Within B2GP-PLYP-D3(BJ)//ωB97X-D3(BJ), the gas-phase ion-pair formation e⁻ + Y(EtCp) → Y⁺ + EtCp⁻ + e⁻ (remark: not checked against measurements; a ground state's spin is unsure) is found to have a minimum energy thermochemically required for the reaction at 0 K of 8.58 eV. the gas-phase dissociative electron attachment e⁻ + CFClBrI → CFClI + Br⁻ was studied in r2SCAN-D4//ωB97X-D3(BJ) (remark: not checked against measurements), where its minimum energy thermochemically required for the reaction at 0 K equals -0.98 eV. Within B2GP-PLYP-D3(BJ)//ωB97X-D3(BJ), gas-phase negative ion formation via e⁻ + GaH₃(C₂H₄) → GaH₂(C₂H₄)⁻ + H (remark: not checked against measurements) is found to have a minimum energy thermochemically required for the reaction at 0 K of 1.72 eV. Within B2GP-PLYP-D3(BJ)//ωB97X-D3(BJ), gas-phase dissociative attachment (e + W(CO)₃(N₂) → N₂ + W(CO)₃⁻) (remark: not checked against measurements) is found to have a minimum energy thermochemically required for the reaction at 0 K of -0.73 eV. Within ωB97M-V//ωB97X-D3(BJ), gas-phase dissociative attachment (e + Ti(NCO)₄ → NCO + Ti(NCO)₃⁻) (remark: not checked against measurements; far from the other functionals) is found to have a minimum energy thermochemically required for the reaction at 0 K of 1.69 eV. Within r2SCAN-D4//ωB97X-D3(BJ), the gas-phase ion-pair formation e⁻ + AlCl3(thf) → AlCl2(thf)⁺ + Cl⁻ + e⁻ (thf: tetrahydrofuran) (remark: not checked against measurements) is found to have a minimum energy thermochemically required for the reaction at 0 K of 7.44 eV. the production of PF₃⁻ plus Mo(PF₃)₂ by dissociative attachment of a free electron to vapor-phase Mo(PF₃)₃ was studied in ωB97M-V//ωB97X-D3(BJ) (remark: not checked against measurements; a ground state's spin is unsure), where its minimum energy thermochemically required for the reaction at 0 K equals 2.86 eV. the gas-phase ion-pair formation e⁻ + GeMe3(NEt2) → GeMe2(NEt2)⁺ + CH3⁻ + e⁻ was studied in B2GP-PLYP-D3(BJ)//ωB97X-D3(BJ) (remark: not checked against measurements), where its minimum energy thermochemically required for the reaction at 0 K equals 8.78 eV. the gas-phase dissociative ionization e⁻ + GeMe3(NSi2H6) → GeMe3⁺ + NSi2H6 + 2 e⁻ was studied in r2SCAN-D4//ωB97X-D3(BJ) (remark: not checked against measurements), where its minimum energy thermochemically required for the reaction at 0 K equals 10.24 eV. the gas-phase dissociative ionization e⁻ + SnFBr2 → SnFBr⁺ + Br + 2 e⁻ was studied in ωB97M-V//ωB97X-D3(BJ) (remark: not checked against measurements), where its minimum energy thermochemically required for the reaction at 0 K equals 11.31 eV. Within ωB97M-V//ωB97X-D3(BJ), the gas-phase dissociative electron attachment e⁻ + SiF3(hfac) → SiF2(hfac)⁻ + F (hfac: hexafluoroacetylacetonato) (remark: not checked against measurements) is found to have a minimum energy thermochemically required for the reaction at 0 K of 2.23 eV. Within B2GP-PLYP-D3(BJ)//ωB97X-D3(BJ), the electron-attachment-induced cleavage of vapor-phase NBr₂ into neutral NBr and the atomic bromine anion (remark: not checked against measurements) is found to have a minimum energy thermochemically required for the reaction at 0 K of -1.72 eV. Within PBE0-D3(BJ)//ωB97X-D3(BJ), the gas-phase dissociative electron attachment e⁻ + Ru(allyl)2(CO)2 → Ru(allyl)2(CO)⁻ + CO (remark: not checked against measurements) is found to have a minimum energy thermochemically required for the reaction at 0 K of 0.88 eV. Within r2SCAN-D4//ωB97X-D3(BJ), the gas-phase dissociative ionization e⁻ + SnH2(NCMe) → SnH(NCMe)⁺ + H + 2 e⁻ (NCMe: acetonitrile) (remark: not checked against measurements) is found to have a minimum energy thermochemically required for the reaction at 0 K of 8.60 eV. Within B2GP-PLYP-D3(BJ)//ωB97X-D3(BJ), the gas-phase dissociative electron attachment e⁻ + InBr3(OMe2) → InBr2(OMe2) + Br⁻ (remark: not checked against measurements) is found to have a minimum energy thermochemically required for the reaction at 0 K of 0.19 eV. the gas-phase dissociative electron attachment e⁻ + Ti(OMe)3(SMe) → Ti(OMe)3 + SMe⁻ was studied in PBE0-D3(BJ)//ωB97X-D3(BJ) (remark: not checked against measurements), where its minimum energy thermochemically required for the reaction at 0 K equals 1.13 eV. Within PBE0-D3(BJ)//ωB97X-D3(BJ), the gas-phase dissociative ionization e⁻ + N2F4 → NF2⁺ + NF2 + 2 e⁻ (parent molecule: tetrafluorohydrazine) is found to have a minimum energy thermochemically required for the reaction at 0 K of 12.32 eV. the gas-phase ion-pair formation e⁻ + InH3(NMe3) → InH3⁻ + NMe3⁺ + e⁻ was studied in CCSD(T)//ωB97X-D3(BJ) (remark: not checked against measurements), where its minimum energy thermochemically required for the reaction at 0 K equals 8.26 eV. the electron-attachment-induced cleavage of vapor-phase AsClBr₂ into neutral AsClBr and the atomic bromine anion was studied in B2GP-PLYP-D3(BJ)//ωB97X-D3(BJ) (remark: not checked against measurements), where its minimum energy thermochemically required for the reaction at 0 K equals -0.69 eV. Within CCSD(T)//ωB97X-D3(BJ), the gas-phase dissociative ionization e⁻ + Ni(PMe3) → Ni⁺ + PMe3 + 2 e⁻ (remark: not checked against measurements; a large triples correction; a ground state's spin is unsure) is found to have a minimum energy thermochemically required for the reaction at 0 K of 9.37 eV. the gas-phase dissociative ionization e⁻ + SnCl2(SMe2) → SnCl(SMe2)⁺ + Cl + 2 e⁻ was studied in r2SCAN-D4//ωB97X-D3(BJ) (remark: not checked against measurements), where its minimum energy thermochemically required for the reaction at 0 K equals 10.27 eV. the gas-phase dissociative ionization e⁻ + InMe3 → InMe2⁺ + CH3 + 2 e⁻ was studied in B2GP-PLYP-D3(BJ)//ωB97X-D3(BJ) (remark: not checked against measurements), where its minimum energy thermochemically required for the reaction at 0 K equals 8.41 eV. Within B2GP-PLYP-D3(BJ)//ωB97X-D3(BJ), the gas-phase dissociative electron attachment e⁻ + GeMeF → GeMe⁻ + F (remark: not checked against measurements) is found to have a minimum energy thermochemically required for the reaction at 0 K of 4.69 eV. Within r2SCAN-D4//ωB97X-D3(BJ), the gas-phase ion-pair formation e⁻ + TaF(OH) → Ta(OH)⁺ + F⁻ + e⁻ (remark: not checked against measurements; a ground state's spin is unsure) is found to have a minimum energy thermochemically required for the reaction at 0 K of 10.34 eV. Within B2GP-PLYP-D3(BJ)//ωB97X-D3(BJ), dissociative electron capture by Mo(PF₃) in the gas phase to form Mo⁻ and PF₃ (remark: not checked against measurements; a ground state's spin is unsure) is found to have a minimum energy thermochemically required for the reaction at 0 K of -0.30 eV. Within B2GP-PLYP-D3(BJ)//ωB97X-D3(BJ), the gas-phase dissociative electron attachment e⁻ + CoCp(CO) → Co(CO)⁻ + Cp (remark: not checked against measurements) is found to have a minimum energy thermochemically required for the reaction at 0 K of 3.27 eV. Within PBE0-D3(BJ)//ωB97X-D3(BJ), the gas-phase dissociative ionization e⁻ + MoOCl(OiPr) → MoCl(OiPr)⁺ + O + 2 e⁻ (remark: not checked against measurements) is found to have a minimum energy thermochemically required for the reaction at 0 K of 13.72 eV. the gas-phase ion-pair formation e⁻ + TeMeCl → TeCl⁻ + CH3⁺ + e⁻ was studied in B2GP-PLYP-D3(BJ)//ωB97X-D3(BJ) (remark: not checked against measurements), where its minimum energy thermochemically required for the reaction at 0 K equals 9.68 eV. the gas-phase dissociative electron attachment e⁻ + TeMe(SH) → Te(SH)⁻ + CH3 was studied in r2SCAN-D4//ωB97X-D3(BJ) (remark: not checked against measurements), where its minimum energy thermochemically required for the reaction at 0 K equals 0.04 eV. the HfHF⁺ + F + 2e⁻ channel in electron ionization of gaseous HfHF₂ was studied in ωB97M-V//ωB97X-D3(BJ) (remark: not checked against measurements), where its minimum energy thermochemically required for the reaction at 0 K equals 14.17 eV. Within ωB97M-V//ωB97X-D3(BJ), the gas-phase dissociative ionization e⁻ + TiCl3(NH3) → TiCl3 + NH3⁺ + 2 e⁻ (remark: not checked against measurements) is found to have a minimum energy thermochemically required for the reaction at 0 K of 11.41 eV. the gas-phase dissociative ionization e⁻ + ZnPh → Zn + Ph⁺ + 2 e⁻ was studied in PBE0-D3(BJ)//ωB97X-D3(BJ) (remark: not checked against measurements), where its minimum energy thermochemically required for the reaction at 0 K equals 9.31 eV.